{"formula": "CoPtNi2", "sg": "P4mm", "xc": "DFT-PBEsol", "calculated electronic band gap [eV]": 0.00}